Simulation summary

According to r²SCAN shifted to the HSE06 gap, Rb2W2O7 (P21/c) has an onset of direct absorption at 1 per μm of 4.56 eV, a calculated onset above band gap of 0.63 eV, an onset of direct absorption at 10 per μm of 4.87 eV, a direct absorption at 589 nm of 0.00 per μm and an efficiency of an ideal solar cell 0.5 μm thick by direct absorption of 0.0 %.

At the r²SCAN shifted to the HSE06 gap level, lithium tantalum oxide (Li3TaO4) (No. 12) shows an onset of direct absorption at 1 per μm of 4.51 eV, a calculated onset above band gap of 0.30 eV, an onset of direct absorption at 10 per μm of 6.02 eV, a direct absorption at 589 nm of 0.00 per μm and an efficiency of an ideal solar cell 0.5 μm thick by direct absorption of 0.0 %.

At the r²SCAN shifted to the HSE06 gap level, Re2AcO8Br (No. 12) shows an onset of direct absorption at 1 per μm of 3.96 eV, a calculated onset above band gap of 0.11 eV, an onset of direct absorption at 10 per μm of 4.18 eV, a direct absorption at 589 nm of 0.00 per μm and an efficiency of an ideal solar cell 0.5 μm thick by direct absorption of 0.0 %.

At the r²SCAN+rVV10 shifted to the HSE06 gap level, In2(C2O4)(SeO3)2·4H2O (No. 2) shows an onset of direct absorption at 1 per μm of 5.33 eV, a calculated onset above band gap of 0.24 eV, an onset of direct absorption at 10 per μm of 6.17 eV, a direct absorption at 589 nm of 0.00 per μm and an efficiency of an ideal solar cell 0.5 μm thick by direct absorption of 0.0 %.

According to r²SCAN+U shifted to the HSE06 gap, NiLiNa3SeO6 (No. 5) has an onset of direct absorption at 1 per μm of 4.32 eV, a calculated onset above band gap of 0.85 eV, an onset of direct absorption at 10 per μm of 5.02 eV, a direct absorption at 589 nm of 0.00 per μm and an efficiency of an ideal solar cell 0.5 μm thick by direct absorption of 0.1 %.

According to r²SCAN+U shifted to the HSE06 gap, lead magnesium cobalt fluoride (PbMgCoF6) (No. 163) has an onset of direct absorption at 1 per μm of 5.70 eV, a calculated onset above band gap of 0.66 eV, an onset of direct absorption at 10 per μm of 6.58 eV, a direct absorption at 589 nm of 0.00 per μm and an efficiency of an ideal solar cell 0.5 μm thick by direct absorption of 0.0 %.

At the r²SCAN shifted to the HSE06 gap level, Ta6Bi6SrBa2O27 (No. 71) shows an onset of direct absorption at 1 per μm of 4.30 eV, a calculated onset above band gap of 0.72 eV, an onset of direct absorption at 10 per μm of 4.95 eV, a direct absorption at 589 nm of 0.00 per μm and an efficiency of an ideal solar cell 0.5 μm thick by direct absorption of 0.0 %.

According to r²SCAN+rVV10 shifted to the HSE06 gap, C10H10O6 (No. 15) has an onset of direct absorption at 1 per μm of 3.03 eV, a calculated onset above band gap of 0.01 eV, an onset of direct absorption at 10 per μm of 3.26 eV, a direct absorption at 589 nm of 0.00 per μm and an efficiency of an ideal solar cell 0.5 μm thick by direct absorption of 4.1 %.